We ran DD-RSH-CAM on Er on Si's site in Si2CN4 (space group Aea2) and found that its shortest Er–N separation, defect charge -1 is 2.17 Å and its erbium displacement from the lattice site in the -1 charge state is 0.53 Å.